Q: What does DFT-r2SCAN give for the recoil ejection of O from the surface of rearranged form of fluorinated β-Ga2O3(010), with terminal F and bridging F (kick 50° from the outward normal at a random open azimuth to the O atom, which has 3 O-Ga bonds to the surface and lies 1.75 Å below the highest atom, 1.37 nm² cell at 0 K)?
A: The mean O-Ga bond length between it and the substrate before the kick is 1.89 Å, the net Bader charge of the kicked oxygen atom prior to recoil is -1.27 e and the average Bader charge on the bonded Ga neighbours prior to recoil is 2.00 e.